Simulation summary

## low-cristobalite SiO2(101) with 4.9 OCH3 per square nanometre, etch step (*O)3Si(OCH3) + HF(g) + HF(g) → (*O)2SiF(OCH3) + *OH + HF(g) (HF breaking the Si-O back bond, with a second HF as the proton's relay), 1.63 nm² cell
r²SCAN+rVV10 results
remark: not checked against measurements
pre-reaction coadsorption energy of the two molecules (negative values indicate binding): -1.05 eV
reaction energy from separated reactants to separated products: 0.28 eV
reaction energy from separated reactants to separated products at the most favorable site found: -0.47 eV
final-state energy relative to the separated reactants (products still adsorbed): -0.15 eV

## SrO-terminated tetragonal SrTiO3(001), hydroxylated with 3.3 μ2-OH (Sr–OH–Sr) and 3.3 lattice OH nm⁻², etch step *Ti + *OH + HF(g) + NH3(g) → *Ti-F + H2O(g) + NH3(g) (HF turning OH into H2O, with NH3 as the proton's relay, with its F going to Ti), 1.21 nm² cell
HSE06-D3(BJ)//r²SCAN+rVV10 results
remark: not checked against measurements; the surface is metastable, as it has a lower form
ΔE_co-ads of the two molecules prior to reaction (negative means binding): -1.45 eV
reaction energy from the separated reactants to the separated products: 0.27 eV
reaction energy from the separated reactants to the separated products, at the best site found: -0.22 eV
E(adsorbed products) − E(separated reactants): -1.17 eV

## β-Si3N4(0001) with 6.0 Si-H and 6.0 NH per nm², etch step (*N)2(*NH)SiH + HF(g) + HF(g) → (*N)(*NH)SiHF + *NH + HF(g) (HF breaking the Si-N back bond (to *N), with a second HF as the proton's relay), 1.50 nm² cell
HSE06-D3(BJ)//r²SCAN+rVV10 with a CCSD(T) cluster correction results
remark: not checked against measurements
pre-reaction coadsorption energy of the two molecules (negative values indicate binding): -0.82 eV
reaction energy from separated reactants to separated products: 0.06 eV
final-state energy relative to the separated reactants (products still adsorbed): -0.26 eV

## Ge(100)-(2×1) with one SH and one H on each dimer, all SH on the same side of the dimer row, etch step (*Ge)2(*GeH)Ge(SH) + HF(g) + H2O(g) → (*Ge)2(*GeH)GeF + H2O(g) + H2S(g) (HF replacing SH, with H2O as the proton's relay), at a site where one Ge atom starts bonded to S at 2.26, Ge at 2.45, Ge at 2.46, Ge at 2.50 Å, 1.28 nm² cell
rev-vdW-DF2//r²SCAN+rVV10 results
remark: not checked against measurements
ΔE_co-ads of the two molecules prior to reaction (negative means binding): -1.03 eV
reaction energy from the separated reactants to the separated products: 0.22 eV
reaction energy from the separated reactants to the separated products, at the best site found: 0.15 eV
E(adsorbed products) − E(separated reactants): -0.08 eV
energy change on desorption of both gaseous products: 0.30 eV

## hydroxylated MgO(111), with 13.1 bridging OH per nm², etch step *Mg + *OH + HF(g) + NH3(g) → *Mg-F + H2O(g) + NH3(g) (HF turning OH into H2O, with NH3 as the proton's relay), 0.91 nm² cell
RPBE//r²SCAN+rVV10 results
remark: not checked against measurements
pre-reaction coadsorption energy of the two molecules (negative values indicate binding): -0.55 eV
reaction energy from separated reactants to separated products at the most favorable site found: -1.05 eV

## GaN (0001) face bearing H2O on one in four first-layer Ga atoms and OH on all the others, etch step *Ga + *OH + HF(g) + HF(g) → *Ga-F + HF(g) + H2O(g) (HF turning OH into H2O, with a second HF as the proton's relay), 1.05 nm² cell
rev-vdW-DF2//r²SCAN+rVV10 results
remark: not checked against measurements; other bonds change too; the polar slab has an unscreened field; the surface is metastable, as it has a lower form
ΔE_co-ads of the two molecules prior to reaction (negative means binding): -1.20 eV

## dimerized Si0.5Ge0.5(100) with OH at the Si end and H at the Ge end of each dimer, on alternating sides of the row, etch step (*Ge)2(*GeH)Si(OH) + HF(g) + HF(g) → (*Ge)2(*GeH)SiF + HF(g) + H2O(g) (HF replacing OH, with a second HF as the proton's relay), at the Si that starts bonded to O at 1.66, Ge at 2.39, Ge at 2.39 and Ge at 2.46 Å, whose 1.66 Å bond breaks, 1.22 nm² cell
r²SCAN+rVV10 results
remark: not checked against measurements; one random arrangement of the alloy
pre-reaction coadsorption energy of the two molecules (negative values indicate binding): -1.43 eV

## diamond(100)-(2×1):H, one H per dimer carbon atom, etch step (*C)2(*CH)CH + HF(g) + HF(g) → (*C)2(*CH)CF + HF(g) + H2(g) (HF replacing H, with a second HF as the proton's relay), 1.01 nm² cell
HSE06-D3(BJ)//r²SCAN+rVV10 with a ωB97M-V cluster correction results
remark: not checked against measurements
pre-reaction coadsorption energy of the two molecules (negative values indicate binding): -0.45 eV
reaction energy from separated reactants to separated products: 0.74 eV
final-state energy relative to the separated reactants (products still adsorbed): 0.35 eV
ΔE for desorbing both volatile reaction products: 0.39 eV

## zinc-blende ZnS(110) with one H2S per top-layer Zn, one third dissociated into SH and H, etch step *Zn + *SH + HF(g) + H2O(g) → *Zn-F + H2O(g) + H2S(g) (HF turning SH into H2S, with H2O as the proton's relay), 1.22 nm² cell
HSE06-D3(BJ)//r²SCAN+rVV10 results
remark: not checked against measurements; the reference surface relaxed to a lower form
ΔE_co-ads of the two molecules prior to reaction (negative means binding): -1.10 eV
reaction energy from the separated reactants to the separated products, at the best site found: 0.37 eV

## Si(110):H (1 H per top Si), etch step (*Si)(*SiH)2SiF + HF(g) + H2O(g) → (*Si)(*SiH)SiF2 + *SiH2 + H2O(g) (HF breaking the Si-Si chain bond, with H2O as the proton's relay), 1.25 nm² cell
HSE06-D3(BJ)//r²SCAN+rVV10 results
remark: not checked against measurements
pre-reaction coadsorption energy of the two molecules (negative values indicate binding): -0.77 eV
reaction energy from separated reactants to separated products: -0.24 eV
final-state energy relative to the separated reactants (products still adsorbed): -0.43 eV
E_des of the gaseous product: 0.19 eV